DFT results

AlLaLuO₆Y (space group R3, No. 146)
functional: r2SCAN+D3(BJ)
remark: doubtful: it includes the strain energy of another functional's geometry
mixing enthalpy with respect to R3̄ Y₂LuAlO₆ and R3̄ La₂LuAlO₆: 5.419 meV per atom